Computed values

Task: estimate the one-shot HSE06 on r2SCAN+rVV10 orbitals and geometries result for a free-standing (111) film of 10 cation layers cut from polar orthorhombic (Pca21) HfO2 (polar axis c, with 1 × (OH⁻ added on the positive face and H⁺ added on the negative face) per 45 Å² cell) (remark: not checked against measurements; sensitive to the arrangement of H; the k-mesh can miss a band edge).
Answer: EA (bulk band edge, positive polar face) 1.72 eV and EA (bulk band edge, negative polar face) 0.87 eV

Task: estimate the r2SCAN result for an O atom (bonded to 2 In and 1 Ga; 3.34 Å from the defect) at an O vacancy holding one H (charge -1; as H on metal; the missing O was bonded to 1 In and 2 Zn; nearest metals Zn at 1.8 Å, In at 1.9 Å, Zn at 1.9 Å, In at 3.1 Å and Ga at 3.5 Å) in a-InGaZnO (In:Ga:Zn = 3:1:2) (remark: not checked against measurements; a learned potential made the glass; it may ionize in a larger cell; metals trap two of the electrons, and in HSE06 such forms are almost never as stable as charge +1; without the cell's charged background, about 0.2 eV higher per unit of positive charge; with the core hole its sign may differ).
Answer: initial-state O 1s core-level binding energy shift relative to the O average in the defect-free film 0.07 eV and initial-state O 1s core-level binding energy shift relative to the same atom in the defect-free structure -0.04 eV